formula & symmetry & case & functional & work function φ [eV] \\
\hline
GeC5 & P3m1 & (11-20) surface, 4.1 Å film & r²SCAN & 5.33 \\
VW2Si6 & Immm & (001) surface, 4.8 Å film & r²SCAN & 4.96 \\
NbMoN2 & P-6m2 & (11-20) surface, 5.9 Å film & GGA-PBEsol & 4.05 \\
B1 P1 & R-3m & (11-20) surface, 4.8 Å thick & GGA-PBEsol & 5.46 \\